Simulation summary

gaseous In(NHMe)3, name: tris(methylamido)indium / binary-encounter-Bethe (BEB) theory on G0W0 levels//ωB97X-D3(BJ) (remark: not checked against measurements) / σ$_{ion}$ (total, electron impact, 10 eV): 0.716 Å² / σ$_{ion}$ (total, electron impact, 12 eV): 1.84 Å² / σ$_{ion}$ (total, electron impact, 15 eV): 3.97 Å² / σ$_{ion}$ (total, electron impact, 20 eV): 8.62 Å² / σ$_{ion}$ (total, electron impact, 30 eV): 15.3 Å² / σ$_{ion}$ (total, electron impact, 50 eV): 21.0 Å²
amorphous InGaZnO4, O atom (bonded to 2 Ga and 1 Zn; 2.92 Å from the defect) at an O vacancy (charge +2; the missing O was bonded to 4 Zn; nearest metals Zn at 2.3 Å, Zn at 2.4 Å, Zn at 2.4 Å, Zn at 3.3 Å and Zn at 3.4 Å) / r2SCAN (remark: not checked against measurements; a learned potential made the glass; without the cell's charged background, about 0.2 eV higher per unit of positive charge; with the core hole its sign may differ) / initial-state chemical shift of the O 1s binding energy from its mean in the defect-free film: 0.49 eV / O 1s BE shift (initial state only, same atom, defective minus pristine): 0.11 eV
the transition state of the gas-phase oxidative addition Ru(cymene) + CH3OH → RuH(cymene)(CH3O), singlet path; cymene: p-cymene / ωB97X-D3(BJ) / magnitude of the imaginary vibrational frequency: 1115 cm⁻¹ / bond length d_Ru–C of the additional bond between the two reacting species: 2.31 Å / Ru-C Mayer bond order (extra bond between the reactants): 0.27 / bond length d_Ru–H of the additional bond between the two reacting species: 1.87 Å / Ru-H Mayer bond order (extra bond between the reactants): 0.25 / sum of Hirshfeld charges on the atoms of the first reactant: 0.09 e
Langmuir–Hinshelwood step Ru(CO)$_4$* + O* → Ru(CO)$_3$* + CO$_2$* on the (0001) surface of Ru precovered with 5.0 O per nm², surface cell area 1.59 nm² / harmonic transition-state theory on RPBE//rev-vdW-DF2 (remark: a ligand is bound by another atom than usual; the barrier may be too low, as DFT didn't follow the whole path; DFT didn't follow the whole path; may be too fast, as any rise to the separated fragments isn't counted) / 200 °C forward rate constant per site at unit coverages, log10(k/s⁻¹): -3.0 / 300 °C forward rate constant per site at unit coverages, log10(k/s⁻¹): 0.0 / 400 °C forward rate constant per site at unit coverages, log10(k/s⁻¹): 2.1
Si-Si bond oxidation of SiH(OSiH$_3$)(SiH$_3$)-SiH$_3$ (cluster model of silicon's native oxide) by H$_2$O$_2$ with HF in aqueous solution, 3 more H2O in the explicit shell, preassociated etchant at 1 mol/L, alternative to the lowest route, oxidation in one elementary step / ωB97M-V/SMD//B3LYP-D4 (remark: this method missed its lab check) / Gibbs free energy barrier at 25 °C (largest rise from the reactants or any preceding minimum): 108.1 kJ mol⁻¹
amorphous InGaO_x (In/Ga = 3/1), O atom (bonded to 2 In and 1 Ga; 3.58 Å from the defect) at interstitial H (charge -1; as H on metal; nearest metals In at 1.8 Å, In at 2.0 Å, Ga at 2.9 Å, In at 3.1 Å and In at 3.3 Å) / r2SCAN (remark: not checked against measurements; a learned potential made the glass; usually not the lowest form at this charge; without the cell's charged background, about 0.2 eV higher per unit of positive charge; with the core hole its sign may differ) / initial-state chemical shift of the O 1s binding energy from its mean in the defect-free film: -0.34 eV / O 1s BE shift (initial state only, same atom, defective minus pristine): -0.01 eV
TaC (Fm-3m), I trapped at a vacancy of C, I next to 6 Ta and 12 C / r2SCAN (remark: rough, from a coarse k-mesh) / defect relaxation volume: 22.1 Å3
a-InGaZnO (In:Ga:Zn = 1:3:2), Ga atom (bonded to 4 O; 3.87 Å from the defect) at an O vacancy with one H 3.8 Å away (charge -1; as H on metal; the missing O was bonded to 3 Ga; the metals nearest to the vacant site are Ga at 1.4 Å, In at 2.1 Å, Zn at 2.4 Å, Ga at 3.3 Å and Ga at 3.4 Å) / HSE06 on r²SCAN geometries (remark: such values missed their lab check; a learned potential made the glass; metals trap two of the electrons, and in HSE06 such forms are almost never as stable as charge +1) / C_Q(⁷¹Ga): 11.4 MHz
alpha-Al2O3 (R-3c), Hf on Al's site next to Hf on Al's site, charge -1, spin 1/2, about Ci symmetry, nucleus: Hf with 6 O at 2.07 to 2.21 Å, part of the defect and with the most spin, mean of 2 alike / PBEsol on HSE06 geometries / net unpaired spin inside the atomic Voronoi polyhedron: 0.306 electrons
V_O with added N near the a-SiO$_2$/a-InGaZnO$_4$ interface (model 2), 2.3 Å into the a-InGaZnO$_4$ from interface 1 / HSE06 (remark: one site in one model; the defect moves or rebonds away from this site; an unsure charge correction; a lower structure may be missing; not checked against measurements) / ΔE of the passivation reaction with N$_2$ molecules as reference, E$_F$ = midgap of a-InGaZnO$_4$ (ΔE < 0 exothermic): 1.63 eV / reaction energy of passivation by NH$_3$ with release of 3/2 H$_2$, Fermi level at midgap of amorphous InGaZnO$_4$ (negative = exothermic): 2.74 eV
yttrium-substituted HfO$_2$ in the polar oIII phase (Pca2_1, 12.5 cat.% dopant aggregated on neighboring cation sites, compensated by V_O on 3.12% of the O sublattice), uniform P → −P switching, polar ↔ spacer layer conversion, unstressed Hf$_{28}$Y$_4$O$_{62}$ cell / HSE06 on r²SCAN+rVV10 geometries (remark: not checked against measurements) / switching barrier E$_b$: 53.5 meV per formula unit
gallium nitride, Mg-Mn pair (Mg$_\text{Ga}$–Mn$_\text{Ga}$), charge -1, spin 2, about Cs symmetry, nucleus: N with 1 Mn at 1.89 Å, 2 Ga at 1.92 Å and 1 Mg at 2.09 Å, 1.89 Å from the atom with the most spin / HSE06 / smallest-magnitude principal value of the ¹⁴N hyperfine tensor: -0.05 MHz / ¹⁴N principal hyperfine coupling constant (middle by magnitude): 1.02 MHz / principal ¹⁴N hyperfine coupling constant of largest magnitude: -5.87 MHz / core-polarization contribution to the ¹⁴N isotropic hyperfine coupling constant: 1.30 MHz
perovskite SrZrO3 with 1 Na for Sr and 1 F for O in 8 formula units, lowest arrangement found, stress-free, space group Pm, pseudocubic axes a ≤ b ≤ c, single domain at 0 K and fixed strain / r²SCAN+rVV10 with PBEsol's Born charges and ε∞ (remark: not checked against measurements; the cell is polar, so this may be a frozen ferroelectric's response) / large-signal ε$_r$ (E ∥ a, ±1 MV/cm): 35.1 / induced polarization P$_{ind}$ (1 MV/cm, E ∥ a, stiffer sense): 3.00 μC cm⁻² / a-axis stored energy density U at 1 MV/cm for the stiffer polarity: 1.58 J/cm³
hexagonal niobium diboride (P6/mmm, no. 191), Pt interstitial (Pt$_\text{i}$) / optB86b-vdW on r²SCAN geometries (remark: not checked against measurements; it pushes an atom of B off its site) / heat of solution of Pt from bulk platinum: 6.62 eV
tetragonal Ru$_2$Al$_3$ (I4/mmm, no. 139), Mn substituting for Ru (Mn$_\text{Ru}$) / PBEsol on r²SCAN geometries (remark: not checked against measurements) / Mn impurity formation energy, referenced to bulk Mn and bulk Ru: 1.15 eV
the reaction TaI5* → TaI4* + I* on Al-terminated Al3Ta(110) precovered with 5.7 I per nm², 1.4 nm² cell / RPBE//rev-vdW-DF2 (remark: the layer rearranges into a higher form than its reference, and a lower one may exist; no saddle was found on the path; the reactant is unbound in this method, so this means little) / E$_a$ along the proposed path (from the adsorbed reactant): 0.72 eV
lutetium-doped HfO$_2$ in the polar Pca2_1 phase, Lu on 6.25% of cation sites with compensating V_O on 1.56% of O sites, -2% biaxially strained (111) film, disorder represented by a single Hf$_{30}$Lu$_2$O$_{63}$ SQS, concerted polarization flip via Pbcm as the oxygens pass between cations from one side of their plane to the other / HSE06 on r²SCAN+rVV10 geometries / calculated electronic band gap (at the transition state): 4.5 eV
Zn substituting for one Ti atom at a depth of 0.8 Å in Si/Ti-terminated TiSi(210), b shortest, a longest axis (b < c < a) / rev-vdW-DF2 (remark: this method missed its lab check on pure metals) / ΔE$_{sub}$ (Zn from Zn(s), Ti to Ti(s)): 2.01 eV / ΔE$_{seg}$ (this site minus the equivalent site at 5.1 Å depth): -1.13 eV
cubic gallium antimonide (F$\bar{4}$3m, no. 216), Ga primary knock-on atom (PKA), 144-atom cell, T = 0 K, struck atom bound to 4 Sb atoms, initial momentum tilted about 3° from [111] and 3° from the direction of a bonding partner, Sb atom 2.6 Å forward along the recoil axis at a lateral offset of 0.1 Å / r²SCAN molecular dynamics (remark: not checked against measurements; the pseudopotentials are a few % off in the closest collision; from the kinematics of one head-on collision with a free atom) / kinematic threshold energy E$_{th}$ of incident H ions for any lasting lattice damage: 244 eV / kinematic threshold energy E$_{th}$ of incident He ions for any lasting lattice damage: 66.7 eV / kinematic threshold energy E$_{th}$ of incident B ions for any lasting lattice damage: 29.5 eV / kinematic threshold energy E$_{th}$ of incident F ions for any lasting lattice damage: 20.4 eV / kinematic threshold energy E$_{th}$ of incident Ar ions for any lasting lattice damage: 14.8 eV / kinematic threshold energy E$_{th}$ of incident As ions for any lasting lattice damage: 13.7 eV
isolated slab with 6 metal-atom layers built from bulk P42/nmc HfO$_2$ in the (001) orientation, hkl for a 3.6 × 3.6 × 5.2 Å cell, ε$_{biax}$ = +3%, bare / one-shot HSE06 on r²SCAN+rVV10 orbitals and geometries (remark: this method missed its lab check; it may have no barrier to the lower form; only metastable; the k-mesh can miss a band edge) / E$_{vac}$ − E$_{VBM}$(bulk) averaged over both surfaces: 8.43 eV
bare θ-TaN(0001), ending in Ta, ordered monolayer of the phosphonic acid C10H6F17O3P (R-PO(OH)2 → RPO3H* + ½ H2, R = 1H,1H,2H,2H-perfluorodecyl), molecular coverage 3.84 nm⁻², 2 per periodic cell / optB88-vdW on rev-vdW-DF2 geometries (remark: this kind of calculation missed its lab check; such changes were mostly too negative; noisy by about 0.05 eV; a head's P has sunk onto the metal, so it's no plain phosphonate; a packing that reacted further is lower, so the layer may not last; a proton has passed between the heads, so the equation gives their average form) / work function change upon coating: -0.16 eV
3C-silicon carbide (F$\bar{4}$3m, no. 216), diffusion of Si-site Sb via Si vacancies, path: the lowest for long-range travel, charge +1 / r2SCAN (remark: not checked against measurements) / migration barrier at a hydrostatic volumetric strain of -1.5%: 6.119 eV / migration barrier at a hydrostatic volumetric strain of +1.5%: 5.634 eV / E$_m$ at -2% biaxial (001) in-plane strain, most favourable orientation: 5.795 eV / E$_m$ at +2% biaxial (001) in-plane strain, most favourable orientation: 5.200 eV / diffusion barrier for the most favourable orientation under uniaxial [110] loading, strain -1%: 5.948 eV / diffusion barrier for the most favourable orientation under uniaxial [110] loading, strain +1%: 5.788 eV
dissociation of adsorbed CH$_3$CH$_2$CH$_2$ into adsorbed CH$_3$CHCH$_2$ and H on Mo/Si-terminated tetragonal MoSi$_2$(110) / rev-vdW-DF2 / length of the breaking C-H bond in the transition state: 2.23 Å / modulus of the imaginary harmonic frequency of the transition structure on a rigid slab: 661 cm⁻¹ / net Bader charge of the adsorbate at the transition state: -0.78 e / ZPE difference between transition state and initial state: -0.14 eV
a-InGaZnO (In:Ga:Zn = 10:1:1), In atom (neighbours O at 2.06, 2.16, 2.19 and 2.25 Å; H at 1.76 Å; nearest metal Zn at 3.12 Å; 1.76 Å from the defect) at interstitial H (charge -1; as H on metal; nearest metals In at 1.8 Å, In at 2.8 Å, Zn at 2.9 Å, Ga at 3.2 Å and In at 3.2 Å) / LAK ΔSCF on r²SCAN geometries (remark: not checked against measurements; a learned potential made the glass; usually not the lowest form at this charge; includes a lasting rearrangement of the glass; without the cell's charged background, about 0.2 eV higher per unit of positive charge) / In 3d chemical shift in binding energy, referenced to the average of all In sites in the defect-free film: 0.01 eV